Computed values

## CdCuO₃Sn (Pmm2, #25)
DFT-PBEsol results
density of states within about 0.4 eV of the Fermi level: 0.203 states/eV per atom